DFT results

According to r2SCAN, a (110) slab of cubic SnPd2Li [Fm-3m] (8.9 Å film) has a specific surface energy of 0.96 J/m2.